BaSrZr2O6 in I-42m, (1 0 0)-oriented surface, 11.6 Å film | rigid-ion Morse (force field) | surface energy γ 1.95 J/m2
Ti6C5O in C2/m | DFT-HSE06 | density of states within about 0.4 eV of the Fermi energy 0.212 states/eV per atom
Rb5K3Th2Se8 in P1 | SevenNet-0 (machine-learned potential) | volume 40.0 Å^3/atom
SrHSBr in P6_3mc, (11-20)-oriented surface, 11.7 Å film | TASK (remark: doubtful) | calculated smallest direct gap 6.014 eV
Ca3EuP2Br2 in Pm | DFT-r2SCAN | heat of formation -1.85 eV/atom
Mn2ZnC in P6_3/mmc, (10-10)-oriented surface, 4.9 Å film | DFT-HSE06 | work function 3.76 eV
HfZrV4 in F-43m, neutral vanadium vacancy (Vac_{V}), 24-atom cell | DFT-PBEsol | density of states within about 0.4 eV of the Fermi energy 1.627 states/eV per atom
MoRh5Ga4 in P4/mmm | DFT-PBEsol | volume 13.6 Å^3/atom
Pt2Cu in Cmcm, (0 0 1)-oriented surface, 7.7 Å film | rMS-RPBEl (remark: doubtful: it includes the strain energy of another functional's geometry) | surface energy γ 2.02 J/m2
Ca3PdZn8 in C2/m | optB88-vdW | density of states within about 0.4 eV of the Fermi energy 0.418 states/eV per atom
CdZn7S7Se in Pm, neutral S vacancy (site 4 of 7), 32-atom cell | DFT-HSE06 | average outward movement of the atoms coordinating the defect site -0.131 Å | displacement d_max of the most displaced host atom 0.632 Å
VNi2Si3 in P-4m2, neutral Si-on-vanadium antisite defect (Si_{V}), 24-atom cell, from the pure elements | PET-OMat-S (machine-learned potential) | formation energy 0.25 eV
InAlS2 in C2/m, (1 1 0)-oriented surface, 10.1 Å film | DFT-HSE06 (remark: doubtful: it includes the strain energy of another functional's geometry) | surface energy γ 0.59 J/m2
La2WN4 in Fddd, (0 0 1)-oriented surface, 16.4 Å film | BEEF-vdW | VBM depth below vacuum 5.22 eV
Nb2Mo2Co3 in P3m1 | DFT-PBEsol | arithmetic mean of the Voigt and Reuss shear moduli 137.5 GPa | Young's modulus (Voigt–Reuss–Hill average) 349.6 GPa | largest normal-mode wavenumber at the simulation cell's Brillouin-zone center 371.8 cm-1 | polycrystalline Poisson's ratio ν (Hill average) 0.271 | polycrystalline longitudinal sound velocity 6.711 km/s | aggregate shear-wave velocity V_S 3.760 km/s
hexagonal ZnSe, Mo incorporated on the Zn sublattice (Mo_{Zn}), 1 in 18 | DFT-r2SCAN (remark: doubtful: a missing or small moment may come from starting with too little spin, or none) | calculated max. energy gap near E_F 1.518 eV | calculated ε(lowest unoccupied) − ε(highest occupied) 0.370 eV; vs experimental value: undoped ZnSe (wurtzite, P63mc): band gap 2.8 eV